DFT results

Compound & Space group & System & Method & Remark & Result \\
\hline
4H-SiC & - & fluorine–aluminum defect pair ($\mathrm{F_{i}}$–$\mathrm{Al_{Si}}$), 4H polytype, charge -1, spin 1/2, on the hexagonal site of Si, about C1 symmetry, nucleus: C with 3 Si at 1.85 to 1.87 Å and 1 Al at 1.94 Å, 3.4 Å from the atom with the most spin & r²SCAN on HSE06 geometries & this charge is never the stable one; in a test radical the isotropic part was over 25% off the all-electron value & ¹³C Fermi contact term a 13.2 MHz; dipolar ¹³C hyperfine coupling constant T (A∥ = a$_{iso}$ + 2T) 4.06 MHz \\
C & #227 & sulfur–oxygen defect pair ($\mathrm{S_{C}}$–$\mathrm{O_{C}}$), charge +1, spin 1/2, about Cs symmetry, nucleus: C with 4 C at 1.53 to 1.55 Å, 2.34 Å from the atom with the most spin & r²SCAN on HSE06 geometries & in a test radical the isotropic part was over 25% off the all-electron value & ¹³C Fermi contact term a 22.6 MHz; dipolar ¹³C hyperfine coupling constant T (A∥ = a$_{iso}$ + 2T) 2.62 MHz \\
beta-Si3N4 & P63/m & C on Si's site next to Hf on Si's site, charge -1, spin 1/2, about Cs symmetry, nucleus: C with 3 N at 1.38 to 1.46 Å, part of the defect and with the most spin & DD-PBE0 on HSE06 geometries & - & ¹³C Fermi contact term a 140 MHz; dipolar ¹³C hyperfine coupling constant T (A∥ = a$_{iso}$ + 2T) 74.4 MHz; local spin population from Voronoi analysis 0.627 electrons \\
monoclinic HfO2 & P21/c & C on O's site next to interstitial Li, charge 0, spin 1/2, on the O site with 4 Hf at a mean 2.20 Å, about C1 symmetry, nucleus: C with 1 Li at 2.09 Å and 4 Hf at 2.17 to 2.31 Å, part of the defect and with the most spin & DD-PBE0 on HSE06 geometries & - & ¹³C Fermi contact term a 29.3 MHz; dipolar ¹³C hyperfine coupling constant T (A∥ = a$_{iso}$ + 2T) 58.3 MHz; local spin population from Voronoi analysis 0.692 electrons \\